## Ca2NiO3F [P4/nmm]
DFT-r2SCAN results
crystal density: 4.126 g/cc
mean nearest-neighbor separation: 2.047 Å
lattice parameter a: 3.641 Å
c: 12.50 Å
mean distance between the calcium site and the 9 closest atoms: 2.541 Å

## Sc2BiSe [Pmmn]
DFT-HSE06 results
ΘD (elastic): 296.0 K

## ordered SnTe0.25S1.75 [R3m], at the lattice parameters of Mo4TeS7
r2SCAN+rVV10 results
DOS within ~0.4 eV of EF: 0.376 states/eV per atom

## CaZnAsH [R-3m]
MACE-MPA-0 (machine-learned potential) results
K0: 52 GPa

## La3Mg4Lu [P4/mmm]
DFT-PBEsol results
DOS within ~0.2 eV of EF: 0.976 states/eV per atom

## Mg2GdNi9 [R-3m]
DFT-PBEsol results
mean atomic volume: 12.9 Å^3/atom

## UPt2In [Fm-3m]
MACE-MPA-0 (machine-learned potential) results
remark: not the ground state
longitudinal wave speed cL in a polycrystal: 3.265 km/s
isotropic aggregate VS: 1.401 km/s
ΘD (elastic): 173.5 K

## V3W4 [R-3]
DFT-r2SCAN results
crystal density: 14.34 g/cc
mean nearest-neighbor separation: 2.651 Å
lattice parameter a: 11.52 Å
c: 5.366 Å
mean distance between the tungsten site and the 8 closest atoms: 2.675 Å